DFT results

The V(S)^0 defect in Cl3La4NS3 (P63mc) (S-rich chemical potentials) was studied in DFT-r2SCAN, where its E_form equals 4.68 eV.

Within r2SCAN+rVV10, the V(Ni)^0 defect in Bi4MgNi2 (Cmcm) (Wyckoff 4c, x = 0, y = 0.4, z = 0.25, nickel-rich) is found to have an E_form of 0.62 eV.

The V(Te)^0 defect in ordered Hg0.25Cd0.75Te (P-4m2) (at (0, 0.5, 0.13), Wyckoff 2g, in the Te-rich regime) was studied in r2SCAN+rVV10, where its E_form equals 1.83 eV.

The V(Li)^0 defect in KLiSe (P4/nmm) (Li-rich chemical potentials) was studied in DFT-r2SCAN, where its E_form equals 3.19 eV.